formula & space group & case & theory & remark & result \\
\hline
YSn$_3$ & Pm$\bar{3}$m & - & PET-MAD-S 1.6 (machine-learned potential) & - & lowest zone-center optical phonon frequency (negative if imaginary) 53.06 cm-1 \\
Co$_3$Bi$_2$S$_2$ & C2/m & - & WC & - & heat of formation -0.26 eV per atom \\
ordered AlP$_{0.5}$As$_{0.5}$ & Pmn2$_1$ & - & r2SCAN & doubtful & m$_e$* 0.32 m₀ \\
CdSn3O4 & - & sheet & r2SCAN & doubtful & electron affinity (EA) 2.57 eV \\
LaAgZnAs$_2$ & P3m1 & - & MACE-MPA-0 (machine-learned potential) & without LO-TO splitting & highest-frequency Γ mode without LO–TO splitting 177 cm-1 \\
BaSb$_2$ & P2$_1$/m & under uniaxial strain of +2.4% in the [001] direction & PBEsol & - & longest Sb–neighbour distance in the first coordination sphere 2.930 angstrom; mean transverse normal strain -0.695 % \\
KScCd$_2$F$_8$ & Cm & with the lattice vectors of KScZn$_2$F$_8$ & PBE & - & mean nearest-neighbour (NN) spacing 2.099 angstrom; average distance from the Cd site to its 5 nearest neighbors 2.154 angstrom \\
Li$_2$Ag$_4$ZnPb & R$\bar{3}$m & - & PET-OMat-S (machine-learned potential) & - & lowest zone-center optical phonon frequency (negative if imaginary) 36.58 cm-1 \\